{"compound": "amorphous indium gallium zinc oxide with an atomic ratio of In:Ga:Zn = 2:3:1", "system": "In atom (with a share of the trapped electrons; neighbours O at 2.08, 2.16, 2.16 and 2.51 Å; nearest metal Ga at 2.71 Å; 1.9 Å from the defect) at an O vacancy (charge 0; the missing O was bonded to 2 In and 2 Ga; nearest metals In at 1.9 Å, Ga at 1.9 Å, Ga at 2.4 Å, In at 2.4 Å and In at 3.6 Å)", "method": "LAK ΔSCF on r2SCAN geometries", "remark": "not checked against measurements; a learned potential made the glass", "core-level In 3d binding-energy shift (relative to its element's mean in the defect-free film) [eV]": -0.64}